With DFT-r2SCAN, we obtain for substitutional C on the As site at the As core of the undissociated 60° dislocation in GaAs (space group F-43m, No. 216) (Burgers vector 1/2⟨110⟩, line along ⟨110⟩, glide plane (111), core structure: glide set, with a 5/7 ring and a single period, one defect per 16.0 Å of line) (remark: this method missed its lab check in Si; includes the potential of a charged line, which depends on the cell) a binding energy to the dislocation (positive if they attract, charge -1) of 0.59 eV. With DFT-r2SCAN, we obtain for substitutional Ti on the Si site at the C core of the basal 30° Shockley partial dislocation in SiC (space group P6_3mc, No. 186) (4H polytype, Burgers vector 1/3⟨1-100⟩, line along ⟨11-20⟩, glide plane (0001), core structure: glide set, with its core atoms paired along the line, one defect per 12.3 Å of line) (remark: this method missed its lab check in Si) a binding energy to the dislocation (positive if they attract, Fermi level 0.44 eV above the valence band) of 0.64 eV and a binding energy to the dislocation (positive if they attract, Fermi level 1.85 eV above the valence band) of 0.66 eV.